## isolated Fe⁰–Co⁰ atom pair, lowest state found, impact parameter b = 0, vs. E$_{cm}$
scalar-relativistic CCSD(T) results
remark: not checked against measurements; less sure, as one determinant describes the pair poorly
classical turning point at 1 eV: 1.661 Å
classical turning point at 3 eV: 1.539 Å
classical turning point at 300 eV: 0.708 Å

## an isolated pair of neutral H and Ni atoms, lowest electronic state found, head-on collision, by centre-of-mass energy
scalar-relativistic MP2 results
remark: not checked against measurements
classical turning point at 1000 eV: 0.1565 Å
classical turning point at 3000 eV: 0.0781 Å

## isolated Br⁰–Nb⁰ atom pair, lowest state found, impact parameter b = 0, vs. E$_{cm}$
scalar-relativistic PBE0 results
remark: not checked against measurements
classical turning point at 1 eV: 1.857 Å
classical turning point at 3 eV: 1.788 Å
classical turning point at 10 eV: 1.631 Å
classical turning point at 30 eV: 1.418 Å
classical turning point at 100 eV: 1.142 Å
classical turning point at 300 eV: 0.881 Å

## isolated Tc⁰–Pb⁰ atom pair, lowest state found, impact parameter b = 0, vs. E$_{cm}$
scalar-relativistic ωB97M-V results
remark: not checked against measurements; lacks spin-orbit coupling, which matters here
classical turning point at 1 eV: 2.089 Å
classical turning point at 3 eV: 1.989 Å
classical turning point at 10 eV: 1.791 Å
classical turning point at 30 eV: 1.554 Å
classical turning point at 100 eV: 1.258 Å

## isolated Mg⁰–Sn⁰ atom pair, lowest state found, impact parameter b = 0, vs. E$_{cm}$
scalar-relativistic PBE0 results
remark: not checked against measurements
classical turning point at 1000 eV: 0.523 Å
classical turning point at 3000 eV: 0.3522 Å

## isolated C⁰–Ir⁰ atom pair, lowest state found, impact parameter b = 0, vs. E$_{cm}$
scalar-relativistic LDA results
remark: not checked against measurements; lacks spin-orbit coupling, which matters here
classical turning point at 1 eV: 1.227 Å
classical turning point at 3 eV: 1.201 Å
classical turning point at 10 eV: 1.131 Å
classical turning point at 30 eV: 1.011 Å
classical turning point at 100 eV: 0.830 Å

## an isolated pair of neutral Mg and Lu atoms, lowest electronic state found, head-on collision, by centre-of-mass energy
scalar-relativistic ωB97M-V results
remark: not checked against measurements
classical turning point at 1 eV: 2.466 Å
classical turning point at 3 eV: 2.141 Å
classical turning point at 10 eV: 1.675 Å
classical turning point at 30 eV: 1.336 Å
classical turning point at 100 eV: 1.015 Å
classical turning point at 300 eV: 0.753 Å

## isolated Br⁰–Ba⁰ atom pair, lowest state found, impact parameter b = 0, vs. E$_{cm}$
scalar-relativistic MP2 results
remark: not checked against measurements
classical turning point at 3000 eV: 0.4858 Å

## isolated H⁰–Ne⁰ atom pair, lowest state found, impact parameter b = 0, vs. E$_{cm}$
scalar-relativistic ωB97M-V results
remark: not checked against measurements
classical turning point at 1000 eV: 0.0887 Å

## isolated Cl⁰–Pb⁰ atom pair, lowest state found, impact parameter b = 0, vs. E$_{cm}$
scalar-relativistic CCSD(T) results
remark: not checked against measurements
classical turning point at 300 eV: 0.867 Å
classical turning point at 1000 eV: 0.625 Å
classical turning point at 3000 eV: 0.4356 Å

## an isolated pair of neutral Si and Sr atoms, lowest electronic state found, head-on collision, by centre-of-mass energy
scalar-relativistic LDA results
remark: not checked against measurements
classical turning point at 1000 eV: 0.513 Å
classical turning point at 3000 eV: 0.3372 Å

## isolated B⁰–Kr⁰ atom pair, lowest state found, impact parameter b = 0, vs. E$_{cm}$
scalar-relativistic CCSD(T) results
remark: not checked against measurements
classical turning point at 1 eV: 2.096 Å
classical turning point at 3 eV: 1.710 Å
classical turning point at 10 eV: 1.364 Å
classical turning point at 30 eV: 1.096 Å
classical turning point at 100 eV: 0.812 Å
classical turning point at 300 eV: 0.565 Å

## isolated H⁰–Hg⁰ atom pair, lowest state found, impact parameter b = 0, vs. E$_{cm}$
scalar-relativistic Hartree-Fock results
remark: not checked against measurements
classical turning point at 1 eV: 1.369 Å
classical turning point at 3 eV: 1.217 Å
classical turning point at 10 eV: 1.000 Å
classical turning point at 30 eV: 0.781 Å
classical turning point at 100 eV: 0.557 Å
classical turning point at 300 eV: 0.3815 Å

## isolated He⁰–Be⁰ atom pair, lowest state found, impact parameter b = 0, vs. E$_{cm}$
scalar-relativistic MP2 results
remark: not checked against measurements
classical turning point at 1 eV: 1.727 Å
classical turning point at 3 eV: 1.146 Å
classical turning point at 10 eV: 0.791 Å
classical turning point at 30 eV: 0.564 Å
classical turning point at 100 eV: 0.3466 Å
classical turning point at 300 eV: 0.1828 Å

## an isolated pair of neutral Y and Cs atoms, lowest electronic state found, head-on collision, by centre-of-mass energy
scalar-relativistic Hartree-Fock results
remark: not checked against measurements
classical turning point at 1000 eV: 0.710 Å
classical turning point at 3000 eV: 0.503 Å

## isolated Zn⁰–Cs⁰ atom pair, lowest state found, impact parameter b = 0, vs. E$_{cm}$
scalar-relativistic Hartree-Fock results
remark: not checked against measurements
classical turning point at 1 eV: 2.959 Å
classical turning point at 3 eV: 2.405 Å
classical turning point at 10 eV: 1.861 Å
classical turning point at 30 eV: 1.479 Å
classical turning point at 100 eV: 1.143 Å
classical turning point at 300 eV: 0.893 Å

## isolated Ga⁰–Au⁰ atom pair, lowest state found, impact parameter b = 0, vs. E$_{cm}$
scalar-relativistic Hartree-Fock results
remark: not checked against measurements
classical turning point at 1 eV: 1.951 Å
classical turning point at 3 eV: 1.837 Å
classical turning point at 10 eV: 1.638 Å
classical turning point at 30 eV: 1.415 Å
classical turning point at 100 eV: 1.153 Å
classical turning point at 300 eV: 0.909 Å

## isolated W⁰–Pb⁰ atom pair, lowest state found, impact parameter b = 0, vs. E$_{cm}$
scalar-relativistic MP2 results
remark: not checked against measurements; lacks spin-orbit coupling, which matters here
classical turning point at 30 eV: 1.575 Å
classical turning point at 100 eV: 1.291 Å

## an isolated pair of neutral Rb and Hf atoms, lowest electronic state found, head-on collision, by centre-of-mass energy
scalar-relativistic r2SCAN results
remark: not checked against measurements
classical turning point at 300 eV: 0.931 Å
classical turning point at 1000 eV: 0.685 Å
classical turning point at 3000 eV: 0.507 Å

## isolated Ca⁰–Br⁰ atom pair, lowest state found, impact parameter b = 0, vs. E$_{cm}$
scalar-relativistic ωB97M-V results
remark: not checked against measurements
classical turning point at 1000 eV: 0.540 Å
classical turning point at 3000 eV: 0.3713 Å

## isolated Xe⁰–Pb⁰ atom pair, lowest state found, impact parameter b = 0, vs. E$_{cm}$
scalar-relativistic ωB97M-V results
remark: not checked against measurements
classical turning point at 300 eV: 1.063 Å
classical turning point at 1000 eV: 0.794 Å
classical turning point at 3000 eV: 0.581 Å

## an isolated pair of neutral Se and Y atoms, lowest electronic state found, head-on collision, by centre-of-mass energy
scalar-relativistic MP2 results
remark: not checked against measurements
classical turning point at 1000 eV: 0.622 Å
classical turning point at 3000 eV: 0.4412 Å

## isolated H⁰–C⁰ atom pair, lowest state found, impact parameter b = 0, vs. E$_{cm}$
scalar-relativistic Hartree-Fock results
remark: not checked against measurements
classical turning point at 1000 eV: 0.0628 Å

## isolated V⁰–Br⁰ atom pair, lowest state found, impact parameter b = 0, vs. E$_{cm}$
scalar-relativistic Hartree-Fock results
remark: not checked against measurements
classical turning point at 1000 eV: 0.551 Å
classical turning point at 3000 eV: 0.3844 Å